Simulation summary

interstitial O near SiO2 on the (0001) and (000-1) faces of 4H-SiC, 0.7 Å into the amorphous SiO2 from interface 1, the Si face, (0001), of 4H-SiC against SiO2, bonded to 1 C + 1 Si at charge +2, bonded to 1 Si at charge -2
functional: DFT-HSE06
remark: one site in one model; a metastable level; this method missed its lab check
ε(+2/+1) − E_VBM, 4H-SiC: 0.66 eV
+2/+1 charge-transition level with respect to the 4H-SiC CBM, positive below it: 2.47 eV
(+2/+1) charge transition level above the a-SiO2 VBM: 2.88 eV
EC − Et (+2/+1, a-SiO2): 4.60 eV
ε(+1/0) − E_VBM, 4H-SiC: 0.45 eV
+1/0 charge-transition level with respect to the 4H-SiC CBM, positive below it: 2.69 eV